{"formula": "tetragonal KO2", "sg": "I4/mmm", "xc": "HSE06+D3", "O spin moment [μB]": 0.30}
{"formula": "tetragonal cesium superoxide", "sg": "I4/mmm, tetragonal", "xc": "r²SCAN+D4", "O spin moment [μB]": 0.31}